formula, space group, case, method, average nearest-neighbor outward relaxation at the defect site [Å], maximum displacement of a host atom from its unrelaxed position [Å]
ZnBeO2, P3m1, "neutral Zn monovacancy, cell size N_atoms = 36", PBE, 0.010, 0.130